Ge2W (I4/mmm) | hybrid DFT (HSE06) | computed band gap 0.00 eV
Ba3ZnO4 (Amm2) | DFT (r2SCAN) | volume 21.9 Å³/atom
Ru2CoAgAl6 (Amm2), at 15 GPa | DFT (PBEsol) | volume 12.7 Å³/atom
Ca2CdZnSe4 (Amm2) | DFT (PBEsol) | volume 29.6 Å³/atom
ZnIn4P4Se (R3m), cell parameters taken from ZnIn4P4S | DFT (r2SCAN) | computed band gap 1.10 eV
Ti3WAl2 (P4/mmm) | hybrid DFT (HSE06) | density of states within about 0.2 eV of the Fermi level 0.323 states/eV per atom
Ba4Rh2AgAuN2 (P4/mmm), 0% unlike-species pairs, P4/mmm ordering | optB88-vdW (remark: doubtful: it includes the strain energy of another functional's geometry) | energy relative to the I4/mmm order -0.649 meV/atom
MgNa2SiSe4 (I-42m) | DFT (PBEsol) | formation energy -0.85 eV/atom
AlBNP (P3m1) | DFT (LDA) | density of states within about 0.4 eV of the Fermi level 0.133 states/eV per atom
Au2NiSn (R3m) | DFT (r2SCAN) | density of states within about 0.2 eV of the Fermi level 0.520 states/eV per atom | mean Fermi velocity 6.496 10⁵ m/s
Ta4Ir5P5 (I-4), at 6 GPa | hybrid DFT (HSE06) | change in volume -2.812 %
PdTa2Te5Se (Cm) | r2SCAN+rVV10 | volume 26.8 Å³/atom